PbO in P4/nmm / r²SCAN+rVV10 (remark: no self-trapped carrier was found) / electron self-trapping energy: 0.00 eV / electron self-trapping energy at a metal or metalloid site: 0.00 eV
WO3 in P4/nmm / r²SCAN+rVV10 / bulk elastic modulus: 176 GPa [observed: WO3 (P21/c): bulk modulus = 27 GPa]
V2SiO5 in P-1 / DFT-r2SCAN / bulk elastic modulus: 159 GPa
Mg4TeSe2S in P-4m2 / DFT-HSE06 / calculated smallest valence-to-conduction band separation at the same k-point: 3.05 eV
AgMgGaTe3 in #20 / DFT-r2SCAN / ρ: 5.11 g cm⁻³ / formation energy with respect to competing phases: 14 meV/atom / E_coh per atom: 2.94 eV per atom
bixbyite indium oxide, Mn_In / r²SCAN, against HSE06's band edges / depth of the donor charge transition level from the CBM: 0.52 eV / deepest defect level measured from the nearest band edge: 0.52 eV / defect PL peak position: 1.11 eV / classical capture barrier height in the configuration coordinate diagram: 0.32 eV
Zr3GeC in #63 / DFT-r2SCAN / particle elongation (Gibbs–Wulff construction): 1.06 / flatness of the equilibrium crystal shape: 1.17 / area fraction of the dominant facet family in the Wulff shape: 39 % / area-weighted mean surface energy from the Wulff construction: 1.921 J/m2 / formation energy of a 5-nanometer particle: -0.635 eV per atom / Wulff crystal sphericity: 0.93
Sc2AlHf2N3 in #194 / DFT-r2SCAN / ρ: 7.93 g cm⁻³ / formation energy with respect to competing phases: 71 meV/atom / E_coh per atom: 6.51 eV per atom / DOS(EF): 0.42 per eV per atom
Zn2Sn2Sb3P in C2 / r²SCAN with spin-orbit coupling / CBM spin splitting (r2SCAN): 40 meV / CBM k-linear spin-splitting strength (r2SCAN+SOC): 3.31 eV Å / proportion of Rashba-type spin texture at the CB edge calculated with r²SCAN: 68 % / proportion of conduction band edge spin polarization along one axis, r2SCAN meta-GGA: 89 % / overall uniaxial spin fraction at the conduction band minimum in r²SCAN: 86 % / r2SCAN VBM valley splitting: 0.000 meV
ZrFe3Ge2 in #194 / DFT-r2SCAN / G: 59 GPa / Young's modulus: 154 GPa
Zr3GaC2 (0001) in #194 / DFT-r2SCAN / Ead of H using r²SCAN: -1.46 eV
barium cobalt vanadate in #142 / r²SCAN+U / bulk elastic modulus: 97 GPa
BaLa8CoSi6O26 in #143, B_i / r²SCAN+U (remark: with the framework broken) / interstitial boron binding energy: -1.96 eV
IrZn3 (110) in #221 / DFT-r2SCAN / γ_surf: 1.3 J/m2
GdCrTeO6 in #163 / r²SCAN+U / free energy of adsorption ΔG_ads of OH: 0.66 eV / η_OER: 0.98 V / ΔG(OH* → O*): 0.94 eV / absolute deviation of ΔG_O − ΔG_OH from 1.6 eV: 0.66 eV
V3CrIr4 (201) in #123 / DFT-r2SCAN (remark: on (201), with the saddle 0.70 eV below the gas) / activation barrier Ea for dissociative adsorption of H2O(g) calculated with the r2SCAN functional: 0.00 eV